First-principles data

* Mg$_{2}$Cd$_{2}$TeSe$_{3}$ in Pm, #6: r2SCAN meta-GGA enthalpy of formation -1.03 eV atom⁻¹
* MgIr2Ga2 in P4/mbm: optB88-vdW enthalpy of formation -0.47 eV atom⁻¹
* Sc$_{5}$Ag$_{4}$In in P4/mmm, #123: SevenNet-l3i5 (machine-learned potential) enthalpy of formation -0.31 eV atom⁻¹
* Fe$_{2}$Co$_{4}$AlIn in P4/nmm, #129: r2SCAN meta-GGA enthalpy of formation -0.19 eV atom⁻¹
* Al$_{3}$B$_{4}$N$_{6}$As in R3m, #160: GGA-PBEsol enthalpy of formation -0.80 eV atom⁻¹
* Mo$_{3}$Rh$_{2}$Ni in P$\bar{6}$m2, #187: HSE06 hybrid DFT (remark: doubtful: the reference from which the result counts may be unsound) enthalpy of formation 0.06 eV atom⁻¹
* Ba3CaSe4 in P4/mmm: r2SCAN meta-GGA enthalpy of formation -2.31 eV atom⁻¹
* MgTi$_{3}$Ni$_{4}$ in R$\bar{3}$m, #166: r2SCAN meta-GGA enthalpy of formation -0.33 eV atom⁻¹
* Ba$_{2}$SrIn$_{3}$Sn$_{3}$H$_{3}$ in R3, #146: r2SCAN meta-GGA enthalpy of formation -0.56 eV atom⁻¹
* NbNi2Pt3Al2 in P3m1: MS-B86bl (remark: doubtful: it includes the strain energy of another functional's geometry) enthalpy of formation -0.64 eV atom⁻¹
* Ru$_{2}$P$_{2}$SeS in P$\bar{1}$, #2, P$\bar{1}$-ordered, unlike-pair fraction 36%: revTPSS (remark: doubtful: it includes the strain energy of another functional's geometry) enthalpy of formation -0.47 eV atom⁻¹
* NbPd in P2/m: BEEF-vdW (remark: doubtful: it includes the strain energy of another functional's geometry) enthalpy of formation -0.24 eV atom⁻¹
* YRh$_{2}$InGe in P4/nmm, #129: GGA-PBEsol enthalpy of formation -0.77 eV atom⁻¹
* VWZr$_{2}$C$_{4}$ in R$\bar{3}$m, #166: r2SCAN meta-GGA enthalpy of formation -0.63 eV atom⁻¹
* ZrHf$_{3}$Si$_{3}$Ge in Pm, #6: DFT-LDA (remark: doubtful: it includes the strain energy of another functional's geometry) enthalpy of formation -0.88 eV atom⁻¹
* Mn2Ag5Ga in P2/m: MS0 (remark: doubtful: it includes the strain energy of another functional's geometry) enthalpy of formation -0.01 eV atom⁻¹